Simulation summary

a free-standing (001) film of 6 cation layers cut from monoclinic (P21/c) ZrO2, 2×1 cell, bare, doped with 2 Sm for Zr and 1 O vacancy per 54 Å² cell, dopants in the second cation layer | r2SCAN+rVV10 (remark: not checked against measurements; includes a lasting rearrangement of the host) | E_sol(Sm), bixbyite Sm2O3 consumed, monoclinic ZrO2 released -0.211 eV per Sm | doping-induced shift of the dopant-side vacuum level relative to the far-side vacuum level -0.52 eV